DFT results

Ac2SeSBr2 (P-4m2) (+1.5% biaxial strain in the (001) plane) was studied in HLE17, where its calculated bandgap energy equals 3.83 eV.

Sc2BiSbSe2 (P4mm) was studied in PET-OMat-S (machine-learned potential), where its highest Γ-point phonon frequency of the simulation cell equals 224.0 1/cm and its E_mix (ref. ScSbSe and ScBiSe, both P4/nmm) equals 0.315 meV per atom.

CuAgCdSnS2Te2 (#5) was studied in HSE06 hybrid DFT, where its calculated bandgap energy equals 0.58 eV.

VNb (#227) (in the unit cell of TaNb) was studied in HSE06 hybrid DFT (remark: doubtful), where its maximum site-projected spin moment equals 2.266 μB.